DFT results

gaseous MoCp(CO)3, name: tricarbonyl(cyclopentadienyl)molybdenum by r²SCAN-D4//ωB97X-D3(BJ) (remark: not checked against measurements) -> E(neutral) − E(anion) with both at the neutral equilibrium geometry 2.18 eV, adiabatic EA 2.60 eV, anion vertical electron detachment energy (VEDE) 2.87 eV
gaseous IrH, name: iridium monohydride by B2GP-PLYP-D3(BJ)//ωB97X-D3(BJ) (remark: not checked against measurements; includes a large, rough spin-orbit shift; spin-contaminated) -> E(neutral) − E(anion) with both at the neutral equilibrium geometry 1.17 eV, adiabatic EA 1.18 eV, anion vertical electron detachment energy (VEDE) 1.17 eV
gaseous CuBr, name: copper monobromide by PBE0-D3(BJ)//ωB97X-D3(BJ) (remark: not checked against measurements) -> E(neutral) − E(anion) with both at the neutral equilibrium geometry 1.37 eV, adiabatic EA 1.42 eV, anion vertical electron detachment energy (VEDE) 1.55 eV
gaseous MoO(acac)2, name: bis(acetylacetonato)oxomolybdenum by ωB97M-V//ωB97X-D3(BJ) (remark: not checked against measurements) -> E(neutral) − E(anion) with both at the neutral equilibrium geometry 0.04 eV
gaseous SnFI3, name: fluorotriiodotin by PBE0-D3(BJ)//ωB97X-D3(BJ) (remark: not checked against measurements; probably a little low, as the bonds to iodine come out too short) -> E(neutral) − E(anion) with both at the neutral equilibrium geometry 1.75 eV, anion vertical electron detachment energy (VEDE) 3.23 eV
gaseous Rh(CO), name: carbonylrhodium by ωB97M-V//ωB97X-D3(BJ) (remark: not checked against measurements; unsure, as CCSD(T) disagrees) -> E(neutral) − E(anion) with both at the neutral equilibrium geometry 0.70 eV, adiabatic EA 0.85 eV, anion vertical electron detachment energy (VEDE) 1.10 eV
gaseous CrMe, name: methylchromium by B2GP-PLYP-D3(BJ)//ωB97X-D3(BJ) (remark: not checked against measurements; spin-contaminated) -> E(neutral) − E(anion) with both at the neutral equilibrium geometry 0.39 eV, adiabatic EA 0.42 eV, anion vertical electron detachment energy (VEDE) 0.41 eV
gaseous GeClI, name: chloroiodogermylene by ωB97M-V//ωB97X-D3(BJ) (remark: not checked against measurements; probably a little low, as the bonds to iodine come out too short) -> E(neutral) − E(anion) with both at the neutral equilibrium geometry 1.40 eV, anion vertical electron detachment energy (VEDE) 1.82 eV